Computed values

r²SCAN+rVV10 gives Zn$_{18.9}$Ge$_{10.6}$W$_{6.4}$Al$_{1.9}$O$_{62.2}$ glass (remark: a learned potential made the glass) a c$_{v}$ (harmonic, 500 K) of 0.520 J/(g K) and a c$_{v}$ (harmonic, 600 K) of 0.539 J/(g K). r²SCAN+rVV10 gives amorphous Al75Y25 oxide (remark: a learned potential made the glass) a c$_{v}$ (harmonic, 500 K) of 0.799 J/(g K) and a c$_{v}$ (harmonic, 600 K) of 0.837 J/(g K). r²SCAN+rVV10 gives AgGeTe glass (atomic ratio Ag:Ge:Te = 19:43:38) (remark: a learned potential made the glass) a c$_{v}$ (harmonic, 500 K) of 0.246 J/(g K) and a c$_{v}$ (harmonic, 600 K) of 0.247 J/(g K). r²SCAN+rVV10 gives amorphous Al44Ta39Hf17 oxide (remark: a learned potential made the glass) a c$_{v}$ (harmonic, 500 K) of 0.442 J/(g K) and a c$_{v}$ (harmonic, 600 K) of 0.461 J/(g K). r²SCAN+rVV10 predicts that Sn$_{15.1}$Ga$_{8.5}$Zn$_{8.5}$Al$_{6.6}$O$_{61.3}$ glass (remark: a learned potential made the glass) has a c$_{v}$ (harmonic, 100 K) of 0.182 J/(g K), a c$_{v}$ (harmonic, 150 K) of 0.276 J/(g K), a c$_{v}$ (harmonic, 200 K) of 0.351 J/(g K), a c$_{v}$ (harmonic, 250 K) of 0.408 J/(g K), a c$_{v}$ (harmonic, 300 K) of 0.450 J/(g K) and a c$_{v}$ (harmonic, 400 K) of 0.506 J/(g K). r²SCAN+rVV10 gives Zr$_{17.2}$Ti$_{11.3}$Bi$_{5.8}$O$_{65.7}$ glass (remark: a learned potential made the glass) a c$_{v}$ (harmonic, 500 K) of 0.507 J/(g K) and a c$_{v}$ (harmonic, 600 K) of 0.523 J/(g K). r²SCAN+rVV10 predicts that amorphous Ge32Sb27Se41 (remark: a learned potential made the glass) has a c$_{v}$ (harmonic, 100 K) of 0.205 J/(g K), a c$_{v}$ (harmonic, 150 K) of 0.240 J/(g K), a c$_{v}$ (harmonic, 200 K) of 0.257 J/(g K), a c$_{v}$ (harmonic, 250 K) of 0.265 J/(g K), a c$_{v}$ (harmonic, 300 K) of 0.270 J/(g K) and a c$_{v}$ (harmonic, 400 K) of 0.275 J/(g K). r²SCAN+rVV10 gives C:H glass (86 at.% C and 14 at.% H, ρ = 2.292 g/cm³) (remark: a learned potential made the glass) a c$_{v}$ (harmonic, 500 K) of 1.36 J/(g K) and a c$_{v}$ (harmonic, 600 K) of 1.55 J/(g K).